Computed values

| formula | space group | system | method | result |
|---|---|---|---|---|
| tetragonal TiCrSbO<sub>6</sub> | P4<sub>2</sub>nm | - | r2SCAN+U | density 5.47 g/cm³; energy above competing phases 2 meV/atom |
| tetragonal Pd<sub>2</sub>La<sub>2</sub>O<sub>5</sub> | P4<sub>2</sub>/m | carriers: holes | HSE06 with spin-orbit coupling where it matters, averaged at 300 K, over all directions | mean hole mass in HSE06 6.22 mₑ |
| hexagonal Pb<sub>2</sub>Fe<sub>9</sub>Ge<sub>7</sub> | P6/mmm | - | r2SCAN | magnetic moment 0.0 μB/atom |
| monoclinic Cd<sub>3</sub>LiCsO<sub>4</sub>(010) surface | Cm | - | r2SCAN | surface energy 0.8 J/m2 |